Calculated properties

r2SCANh run on Ag8BiGa7O16 (P1) finished: theoretical band-gap energy (incl. SOC) = 1.85 eV, density = 6.74 g/cc, decomposition energy ΔE_d (compound minus competing phases) = 95 meV per atom